Simulation summary

Q: What does r²SCAN+rVV10 give for the reaction O-Ta(NMe2)4* + H2S → O-Ta(NMe2)3(SH)* + HNMe2 (co-reactant's ligand exchange; following O-H* + Ta(NMe2)5 → O-Ta(NMe2)4* + HNMe2; the grafted Ta is bonded to one O of the surface) on (101) face of α-cristobalite (SiO2) bearing 4.9 single silanols (≡Si–OH) per square nanometre (1.63 nm² cell) (remark: charges from the smooth valence density)?
A: The Bader atomic charge on the reacting Ta centre at the saddle point is 2.63 e, the Bader atomic charge on the reacting N centre at the saddle point is -1.24 e, the Bader atomic charge on the reacting S centre at the saddle point is -0.33 e and the Bader atomic charge on the reacting H centre at the saddle point is 0.27 e.